{"formula": "AlPd3", "sg": "P4/mbm", "xc": "PBEsol", "calculated band-gap energy [eV]": 0.00}
{"formula": "Sr3SiO", "sg": "Pnma", "case": "(001) surface, 3.5 Å film", "xc": "AM05", "CBM depth below vacuum [eV]": 1.00}
{"formula": "Al6NiRh3Co2", "sg": "Immm", "xc": "r²SCAN", "remark": "doubtful: it includes the strain energy of another functional's geometry", "mixing enthalpy with respect to Immm Rh5NiAl6 and Immm Co5NiAl6 [meV atom⁻¹]": 27.12}
{"formula": "Hf5Zn", "sg": "Cmmm", "case": "(010) surface, 12.9 Å film", "xc": "EV93", "calculated band-gap energy [eV]": 0.00}
{"formula": "Ca2SrP2", "sg": "P-3m1", "xc": "LDA", "calculated band-gap energy [eV]": 1.55}
{"formula": "Sc6GeS5", "sg": "C2/m", "case": "(010) surface, 5.5 Å film", "xc": "r²SCAN", "γ_surf [J/m2]": 1.13}
{"formula": "IrMoNbZr", "sg": "F-43m", "case": "V_Mo^{0} defect, periodic cell with 32 atoms", "xc": "r²SCAN", "density of states within about 0.4 eV of the Fermi energy [states/eV per atom]": 0.436}
{"formula": "Hf2ZrS3Se3", "sg": "P31m", "case": "sheet, 1 layer", "xc": "rVV10", "E_form [eV atom⁻¹]": -1.40}